Compound & Symmetry & System & Functional & Binding energy of the lowest Q = 0 exciton [eV] & E$_{X}$ (lowest bright state) [eV] & Refractive index at 589 nm including excitonic effects \\
\hline
AlSeH & P1 & on the lattice of GaSeH & G0W0+BSE & 0.527 & 3.532 & 2.352 \\